Simulation summary

- Ba6As2NSe (P21/c): HSE06 calculated energy band gap 0.0 eV